Computed values

A Ga atom (neighbours O at 1.91, 1.93, 2.05, 2.07 and 2.13 Å; H at 1.62 Å; nearest metal In at 2.97 Å; 1.62 Å from the defect) at an O vacancy holding one H (charge -1; as H on metal; the missing O was bonded to 3 In and 1 Ga; nearest metals In at 1.6 Å, In at 1.8 Å, In at 2.2 Å, Zn at 3.5 Å and Ga at 3.6 Å) in glassy InGaZnO$_{4}$ was studied in r2SCAN (remark: such values missed their lab check; a learned potential made the glass; metals trap two of the electrons, and in HSE06 such forms are almost never as stable as charge +1; the sign means little, as η is near 1), where its C_Q(⁷¹Ga) equals 19.2 MHz and its quadrupolar asymmetry equals 0.97.
The reaction O-H* + O-SiCl3* → (O)2SiCl2* + HCl (later ligand exchange; following O-H* + SiCl4 → O-SiCl3* + HCl; the grafted Si is bonded to one O of the surface) on OH-covered a-SiO$_{2}$ with 4.1 OH nm⁻² (surface cell area 1.45 nm²) was studied in r2SCAN+rVV10 (remark: this method missed its lab check on barriers; one patch of a glass that a learned potential made), where its forward reaction barrier, E$_{a}$,fwd equals 1.13 eV and its barrier for the back reaction of the adsorbed products equals 1.01 eV.